Computed values

When the reaction SiH4(g) → SiH3* + H* (dissociative adsorption) at two neighbouring atoms of a step's edge (bare Si and bare Si) on otherwise H-covered Si(001)-2×1 with unrebonded SB steps (4.73 nm² cell) is calculated with rev-vdW-DF2//r2SCAN+rVV10 (remark: not checked against measurements), the pre-reaction adsorption energy, negative when bound is -0.22 eV and the reaction energy relative to the separated reactants is -2.28 eV.